Calculated properties

amorphous Ga-Zn oxide (Ga:Zn = 5:1), Ga atom (neighbours O at 1.82, 1.83, 1.87 and 1.92 Å; nearest metal Ga at 2.98 Å; 2.06 Å from the defect) at an O vacancy (charge +2; the missing O was bonded to 3 Ga; nearest metals Ga at 2.0 Å, Ga at 2.1 Å, Ga at 2.7 Å, Ga at 2.9 Å and Ga at 3.3 Å); LAK on r2SCAN geometries (remark: such values missed their lab check; a learned potential made the glass; includes a lasting rearrangement of the glass); ⁷¹Ga C_Q 35.1 MHz; quadrupolar asymmetry parameter η_Q 0.25
amorphous Ga-Zn-O with Ga:Zn = 1:1, Ga atom (bonded to 4 O at 1.83 to 1.89 Å) (the highest in coupling of 3 such), sample 7, generated by quenching, no defect introduced; r2SCAN (remark: such values missed their lab check; a learned potential made the glass); ⁷¹Ga C_Q 31.3 MHz; quadrupolar asymmetry parameter η_Q 0.30
amorphous 1:4:1 indium-gallium-zinc oxide, Ga atom (bonded to 5 O; to 4 O without the defect; 3.90 Å from the defect) at an O vacancy holding two H (charge +2; as one H on metal and a hydroxyl; the missing O was bonded to 1 In, 1 Ga and 1 Zn; nearest metals Ga at 2.0 Å, In at 2.2 Å, Zn at 2.2 Å, Ga at 3.2 Å and Ga at 3.8 Å); LAK on r2SCAN geometries (remark: such values missed their lab check; a learned potential made the glass); ⁷¹Ga C_Q -26.3 MHz
amorphous Ga2O3, Ga atom (bonded to 5 O; 3.25 Å from the defect) at interstitial H (charge +1; as a hydroxyl; nearest metals Ga at 2.5 Å, Ga at 2.5 Å, Ga at 2.8 Å, Ga at 2.9 Å and Ga at 3.2 Å); r2SCAN (remark: such values missed their lab check; a learned potential made the glass; includes a lasting rearrangement of the glass); ⁷¹Ga C_Q -9.3 MHz; quadrupolar asymmetry parameter η_Q 0.54